Simulation summary

formula  symmetry  case  method  VBM depth below vacuum [eV]
AlBP2  Pmn21  (100) surface, 12.1 Å film  GGA-PBEsol  5.22